A (0001) slab of hcp zinc (P63/mmc) (film 12.0 angstroms in thickness) was studied in PBEsol, where its density of states within about 0.2 eV of the Fermi level equals 0.160 states/eV per atom.

Within EAM (force field), the (010) surface of Ni2CuAl3 (Cmmm) (6.1 Å film) is found to have a surface energy of 1.28 J/m2.

Within PBEsol, the (010) surface of demicheleite-(I) (BiSI) (Pnma) (4.2 Å film) is found to have an ionization energy of 6.44 eV. In the lab, BiSI (Pnma) shows an ionisation energy of 6.1 eV (approximate; BiOI contamination observed on sample surface).

Within r2SCAN, a neutral O vacancy (next to 1 Nb and 1 Ta) in TaNbO5 (Pmc21) (28-atom cell, from the pure elements) (remark: doubtful: it includes the strain energy of another functional's geometry) is found to have a defect formation energy of 5.89 eV.

Within PBEsol+D3(BJ), an ultrathin sheet of BiBr2Cl2Li (Cmmm) (5L) is found to have a cleavage energy of 0.39 J/m2.

Within PBE+D3(BJ), SSeSi (Ima2) is found to have a mean distance from S to its 2 nearest neighbours of 2.150 Å.

Within PBE, a neutral Li interstitial in Ga4Te3Se (P3m1) (under +2.25% of biaxial strain in the (0001) plane, 32-atom cell) is found to have a computed gap between filled and empty levels of 0.000 eV.

Within PBE+D3(BJ), an arsenic substitutional on sulfur in ordered MoS0.5Se1.5 (P3m1) (sublattice concentration 1/4) is found to have a substitution energy of 1.74 eV.

Within PBE, zinc aluminum selenide (ZnAl2Se4) (Ama2) is found to have a lattice constant a of 7.953 Å, a lattice constant b of 7.949 Å and a lattice constant c of 11.02 Å.

An ultrathin sheet of C2FeN2Te2 (C2/m) (1 monolayer) was studied in LDA, where its ionization energy equals 4.40 eV.

Within PBE, an indium substitutional on aluminum in ordered Ga0.5Al0.5P (P-4m2) (sublattice concentration 1/8) is found to have a substitution energy of 0.93 eV.

Within LDA, a (10-10) slab of BCFe (P63mc) (film 7.1 angstroms in thickness) is found to have a density of states within about 0.2 eV of the Fermi level of 0.648 states/eV per atom, a spin polarisation near the Fermi level of -53.41 % and a largest spin moment on one atom of 2.415 μB.

A neutral lead vacancy in Pb2Se3Sn (P-3m1) (24-site supercell, all Δμ = 0 relative to the elemental phases) was studied in PBEsol, where its defect formation energy equals 1.50 eV.

Within PET-OMat-S (machine-learned potential), a silver substitutional on cadmium (site 3 of 4) in ordered CdSe0.25Te0.75 (R3m) (sublattice concentration 1/16) is found to have a substitution energy of 1.05 eV.

Within PET-OMat-S (machine-learned potential), a neutral Sb vacancy in rock-salt LaSb (Fm-3m) (32-atom cell, Sb-rich) is found to have a defect formation energy of 2.66 eV.

Within PBEsol, a (10-10) slab of wurtzite aluminum nitride (film 10.8 angstroms in thickness) is found to have an electron affinity of 3.04 eV. Experiment gives AlN (wurtzite, P63mc) an electron affinity of 1.9 eV (298 K).